Calculated properties

| compound | case | method | remark | effective correlation energy U (charge 0) [eV] |
|---|---|---|---|---|
| O-vacancy center near the interface of a nitrided SiO2 gate dielectric on polar-oriented 4H-SiC | interface 1: nitrided SiO2/4H-SiC(0001), Si face, depth into amorphous SiO2: 3.9 Å, site coordination: 2 Si | HISS | one site in one model; the same calculation in HSE06 missed its lab check | 3.39 |
| Si DB backed by three Si atoms near the Si(001)/HfSiO4 interface | 0.7 Å beneath the top (001) surface of Si in contact with HfSiO4, interface 1 | r2SCAN | one site in one model; the same calculation in HSE06 failed its lab check | 0.83 |